Calculations on a freestanding ZrO2 membrane with (100) faces and 6 cation layers, derived from the antipolar orthorhombic Pbca polymorph (indexed in a 10.1 × 5.3 × 5.1 Å basis, double-sided H2O adsorption, 1 per side per 27 Å² cell) with r2SCAN+rVV10 (remark: not checked against measurements) yield a surface stress along the cell's 5.08 Å edge (positive if tensile) of -2.79 N/m, a surface stress perpendicular to the cell's 5.08 Å edge (positive if tensile) of 0.42 N/m and a magnitude of the shear surface stress along the cell's 5.08 Å edge of 0.34 N/m.